Simulation summary

Q: What does DFT (LDA) give for C15 NaAu<sub>2</sub>?
A: The near-Fermi-level density of states (DOS, window half-width ≈ 0.4 eV) is 0.246 states/eV per atom.

Task: estimate the DFT (PBE) result for a neutral single vacancy in bcc Li (32-atom supercell).
Answer: near-Fermi-level density of states (DOS, window half-width ≈ 0.4 eV) 0.484 states/eV per atom

Task: estimate the r2SCAN+rVV10 result for TiNbCaSrO<sub>6</sub> (Pmmm).
Answer: near-Fermi-level density of states (DOS, window half-width ≈ 0.4 eV) 0.205 states/eV per atom

Q: What does DFT (PBE) give for Au (Im-3m)?
A: The near-Fermi-level density of states (DOS, window half-width ≈ 0.4 eV) is 0.287 states/eV per atom, the elastic stiffness constant C<sub>11</sub> is 131.8 GPa, the elastic stiffness constant C<sub>12</sub> is 140.9 GPa and the elastic stiffness constant C<sub>44</sub> is 54.49 GPa.

Q: What does DFT (LDA) give for InAu<sub>3</sub>AgY (R3m)?
A: The near-Fermi-level density of states (DOS, window half-width ≈ 0.4 eV) is 0.208 states/eV per atom.

Q: What does DFT (LDA) give for Ga substituting for Si (next to 3 Hf and 6 Rh) in Rh<sub>3</sub>Hf<sub>3</sub>Si<sub>2</sub>Ge (P3) (substituted fraction x = 1/6)?
A: The near-Fermi-level density of states (DOS, window half-width ≈ 0.4 eV) is 0.564 states/eV per atom.

Task: estimate the DFT (PBE) result for a neutral C interstitial in Si3CGe2 (P3m1) (24-atom cell).
Answer: near-Fermi-level density of states (DOS, window half-width ≈ 0.4 eV) 0.248 states/eV per atom

Task: estimate the rev-vdW-DF2 result for neutral Nb on the Ru site (14-fold site) in Al<sub>2</sub>Ru<sub>3</sub>Nb (Cmmm) (24-atom supercell).
Answer: near-Fermi-level density of states (DOS, window half-width ≈ 0.4 eV) 0.377 states/eV per atom

Q: What does rSCAN give for neutral Hf on the Re site in ReHfSi (P31m) (27-atom supercell)?
A: The near-Fermi-level density of states (DOS, window half-width ≈ 0.4 eV) is 0.341 states/eV per atom.

Q: What does DFT (r2SCAN) give for Sn<sub>2</sub>Hf<sub>2</sub>S<sub>5</sub>Se<sub>2</sub>Te (P1)?
A: The near-Fermi-level density of states (DOS, window half-width ≈ 0.4 eV) is 0.119 states/eV per atom.

Q: What does rev-vdW-DF2 give for O substituting for N (site 1 of 2) in Hf4CN3 (Cmmm) (1 in 12)?
A: The near-Fermi-level density of states (DOS, window half-width ≈ 0.4 eV) is 0.259 states/eV per atom.

Q: What does DFT (PBE) give for O substituting for N in NbZrN<sub>2</sub> (P-6m2) (substituted fraction x = 1/18)?
A: The near-Fermi-level density of states (DOS, window half-width ≈ 0.4 eV) is 0.385 states/eV per atom.